Formula; Space group; System; Method; Result; lab value
SrHgO₂; R3̄m; -; HSEsol; calculated bandgap energy 3.96 eV; -
Sr₂PtO; R3̄m; -; HSE06; net magnetic moment μ 0.00 μB per atom; -
Co₂O₂(SO₄)·2H₂O; I4̄; -; r²SCAN+rVV10; formation energy from the elements -1.27 eV/atom; -
BaAl₂Ge₂; I4/mmm; (001) facet, another cut of the same face; PBE; surface energy σ 0.77 J/m²; -
manganese trifluoride (MnF₃); R3̄; -; r²SCAN+U; "crystallographic density Dx 3.48 g/cm^3; energy relative to competing phases 17 meV per atom"; MnF3 (triclinic, distorted rhombohedral, P-1): density 3.66 g/cm³ (powder, X-ray diffraction)
Ca₃Lu₄Pt₃; P6₃mc; -; PBE; atomic volume 26.8 Å^3/atom; -
K3Mg2Ti2F13; Amm2; -; r²SCAN+U; atomic volume 14.5 Å^3/atom; -
K₂TiTeO₆; P4mm; -; HSE06; atomic volume 12.1 Å^3/atom; -